Computed values

Compound & Case & Functional & Remark & log₁₀ of the uptake-rate ratio of Mo(110) to hydroxylated SiC at 250 °C & log₁₀ of the uptake-rate ratio of Mo(110) to hydroxylated SiC at 400 °C & log₁₀ of the uptake-rate ratio of Mo(110) to hydroxylated SiC at 550 °C \\
\hline
bare Mo(110) versus 4H-SiC(0001), with one OH on each top Si atom & initial uptake of MoCl5 with no inhibitor, precursor at 10 Pa & transition-state theory on optB88-vdW//r2SCAN+rVV10 (no better than guessing on published processes) & r2SCAN+rVV10 missed its lab check on sticking probabilities; first steps on ideal surfaces, not a film's selectivity; this approach missed its lab check on selectivity; uptake on Mo(110) may be too high; uptake on hydroxylated SiC may be too high & 7.3 & 7.1 & 6.9 \\